At the HISS level, an O vacancy near the interface of amorphous Al2O3 on SnO(001) (0.8 Å into the amorphous Al2O3 from interface 2, at a site bonded to 2 Al) (remark: one site in one model; a metastable level in HSE06; includes a wider rearrangement of the stack; not converged with the cell's size; a lower structure may be missing; the same calculation in HSE06 missed its lab check) shows an ε(+2/+1) − E_VBM, SnO of 0.40 eV.